First-principles data

Sn2SSe (space group Pmc21) was studied in GLLB-SC, where its average electron effective mass equals 0.26 mₑ.
Bi2Ru (space group Pnnm) was studied in PBEsol+DMFT, where its max. long-lived d moment (PM state) equals 0.090 μB, its max. d-shell μ_inst equals 1.438 μB and its quasi-particle mass in units of the bare band mass equals 1.146.
CuPN2 (space group I-42d) (-0.8% biaxial strain in the (100) plane) was studied in r²SCAN (remark: doubtful), where its directional harmonic mean hole mass ⟨1/m_h*⟩⁻¹ equals 2.044 mₑ.
Within r²SCAN, CsGeTaS5 (space group P-1) (at 3 GPa) (remark: doubtful) is found to have an average electron effective mass of 0.42 mₑ.